Simulation summary

Calculations on a Cl atom (bonded to Cl, and to Zr of the surface; accepting an H bond from O) of intact adsorbed Cl2 on hydroxylated (-111) surface of monoclinic ZrO2 with 4.5 bridging OH groups per nm² (surface concentration Γ = 0.75 nm⁻²) with r2SCAN+rVV10 (remark: at best metastable, as a reacted form is lower; a bond of the surface opens) yield a bond length d(Cl-Cl) of 2.34 Å, a length of the Cl-Zr bond to the substrate of 2.90 Å, a H-bond distance as acceptor, measured to the H on the donor O of 2.39 Å and a vertical distance above the highest heavy atom of the adsorbate-free surface of 1.1 Å.